First-principles data

When V₄La₁₁O₂₆ (P1̄) is calculated with r2SCAN meta-GGA, the density is 5.43 g/cm³, the energy above competing phases is -6 meV/atom, the cohesive energy is 6.77 eV/atom and the states at Fermi level is 0.22 per eV per atom.